First-principles data

Crystal; Symmetry; Case; Method; Result
caesium hexafluorosilicate; No. 225; -; B3PW91; calculated min. direct gap 9.610 eV
MgNi3Ag2; P-3m1; -; PET-OMat-S (machine-learned potential); atomic volume 14.0 Å³/atom
BaSrCl4; R-3m; -; GGA-PBEsol; low-frequency dielectric constant 7.9
KLi₂SbSe₂S₂; No. 42; -; mBEEF; "hole effective mass (harmonic mean over directions) 2.070 m₀; energy of mixing ΔE_mix (reference states: KLi₂SbSe₄ and KLi₂SbS₄, both in space group I4̄2m) 4.902 meV/atom"
BeHgZn2S4; R3m; -0.75% uniaxial strain along [1-100]; PET-OMAD-S+D3(BJ) (machine-learned potential); atomic volume 18.6 Å³/atom
Ta₅NbSi₄; No. 83; -; optB88-vdW; formation energy from the elements -0.47 eV/atom
K₃ScCl₆; No. 148; -; DFT-LDA; calculated electronic band gap 4.15 eV
wulfenite (lead(II) molybdate); No. 88; -; HSE; calculated min. direct gap 3.900 eV